Computed values

compound; system; theory; remark; result
amorphous gallium-zinc oxide (1:5 Ga:Zn); "O atom (bonded to 1 Ga and 3 Zn; to 1 Ga and 2 Zn without the defect; 2.89 Å from the defect) at an O vacancy holding one H (charge +1; as H on metal; the missing O was bonded to 4 Zn; nearest metals Zn at 1.6 Å, Zn at 2.0 Å, Zn at 2.1 Å, Zn at 2.9 Å and Zn at 3.5 Å)"; HSE06 on r2SCAN geometries; "such values missed their lab check; a learned potential made the glass"; oxygen-17 quadrupolar coupling C_Q 3.79 MHz
amorphous In-Zn oxide (In:Zn = 1:2); O atom (bonded to 2 In and 1 Zn at 1.88 to 2.13 Å), defect-free, quenched sample 4; HSE06 on r2SCAN geometries; "such values missed their lab check; a learned potential made the glass"; oxygen-17 quadrupolar coupling C_Q 2.84 MHz
amorphous gallium-zinc oxide (1:1 Ga:Zn); "O atom (bonded to 1 Ga and 2 Zn; 3.06 Å from the defect) at interstitial H (charge -1; as H on metal; nearest metals Zn at 1.6 Å, Zn at 1.8 Å, Ga at 2.9 Å, Zn at 3.2 Å and Zn at 3.3 Å)"; HSE06 on r2SCAN geometries; "such values missed their lab check; a learned potential made the glass; usually not the lowest form at this charge"; oxygen-17 quadrupolar coupling C_Q 3.69 MHz
amorphous indium-gallium oxide (2:1 In:Ga); "O atom (neighbours In at 2.12 Å (which has 6 O), In at 2.15 Å (3 O), In at 2.19 Å (6 O); 3.67 Å from the defect) at an O vacancy (charge 0; the missing O was bonded to 4 In; nearest metals In at 1.8 Å, In at 2.1 Å, In at 2.3 Å, In at 2.7 Å and Ga at 3.7 Å)"; HSE06 on r2SCAN geometries; "such values missed their lab check; a learned potential made the glass; the sign means little, as η is near 1"; "oxygen-17 quadrupolar coupling C_Q 3.45 MHz; asymmetry parameter of the nuclear quadrupole interaction 0.92"
amorphous 1:2:1 indium-gallium-zinc oxide; "O atom (bonded to 2 Ga and 2 Zn; 2.72 Å from the defect) at interstitial H (charge +1; as a hydroxyl; nearest metals Zn at 2.4 Å, Ga at 2.5 Å, In at 2.7 Å, Zn at 2.8 Å and Zn at 2.9 Å)"; r2SCAN; "such values missed their lab check; a learned potential made the glass"; "oxygen-17 quadrupolar coupling C_Q 2.29 MHz; asymmetry parameter of the nuclear quadrupole interaction 0.59"
amorphous indium-gallium oxide (1:5 In:Ga); "O atom (bonded to 3 Ga; 3.24 Å from the defect) at an O vacancy with two H 4.0 and 5.8 Å away (charge +2; as one H on metal and a hydroxyl; the missing O was bonded to 3 Ga; the metals nearest to the vacant site are Ga at 2.1 Å, Ga at 2.2 Å, Ga at 2.6 Å, Ga at 2.8 Å and Ga at 3.0 Å)"; LAK on r2SCAN geometries; "such values missed their lab check; a learned potential made the glass; includes a lasting rearrangement of the glass"; oxygen-17 quadrupolar coupling C_Q 4.84 MHz
amorphous 5:1:6 indium-gallium-zinc oxide; "O atom (neighbours In at 2.03 Å (which has 5 O), In at 2.06 Å (5 O), In at 2.10 Å (5 O); 2.82 Å from the defect) at an O vacancy holding one H (charge +1; as H on metal; the missing O was bonded to 3 In; nearest metals In at 2.1 Å, In at 2.3 Å, In at 2.5 Å, Zn at 3.4 Å and In at 3.5 Å)"; HSE06 on r2SCAN geometries; "such values missed their lab check; a learned potential made the glass"; "oxygen-17 quadrupolar coupling C_Q 6.17 MHz; asymmetry parameter of the nuclear quadrupole interaction 0.35"
amorphous indium-zinc oxide (5:1 In:Zn); "O atom (bonded to 4 In; 3.44 Å from the defect) at interstitial H (charge +1; as a hydroxyl; nearest metals Zn at 2.5 Å, In at 2.6 Å, In at 2.7 Å, In at 2.9 Å and In at 3.1 Å)"; LAK on r2SCAN geometries; "such values missed their lab check; a learned potential made the glass"; oxygen-17 quadrupolar coupling C_Q -2.12 MHz